single gas-phase pair of neutral B and P atoms, lowest electronic state found, spin-unrestricted by scalar-relativistic r2SCAN => expectation value of the S² operator with the atoms 0.7 Å apart 0.00, expectation value of the S² operator with the atoms 0.8 Å apart 0.00, expectation value of the S² operator with the atoms 0.9 Å apart 0.00, expectation value of the S² operator with the atoms 1 Å apart 0.00, expectation value of the S² operator with the atoms 1.1 Å apart 0.00, expectation value of the S² operator with the atoms 1.2 Å apart 0.00
single gas-phase pair of neutral F and Zr atoms, lowest electronic state found, spin-unrestricted by scalar-relativistic r2SCAN => expectation value of the S² operator with the atoms 1.6 Å apart 3.75
single gas-phase pair of neutral Na and Sn atoms, lowest electronic state found, spin-unrestricted by scalar-relativistic r2SCAN => expectation value of the S² operator with the atoms 1.2 Å apart 3.75, expectation value of the S² operator with the atoms 1.3 Å apart 3.75, expectation value of the S² operator with the atoms 1.4 Å apart 3.75, expectation value of the S² operator with the atoms 1.5 Å apart 3.75, expectation value of the S² operator with the atoms 1.6 Å apart 3.75, expectation value of the S² operator with the atoms 1.8 Å apart 3.75
single gas-phase pair of neutral Mn and I atoms, lowest electronic state found, spin-unrestricted by scalar-relativistic r2SCAN => expectation value of the S² operator with the atoms 0.3 Å apart 0.00, expectation value of the S² operator with the atoms 0.35 Å apart 2.01, expectation value of the S² operator with the atoms 0.4 Å apart 2.18, expectation value of the S² operator with the atoms 0.45 Å apart 2.01, expectation value of the S² operator with the atoms 0.5 Å apart 2.01, expectation value of the S² operator with the atoms 0.6 Å apart 2.01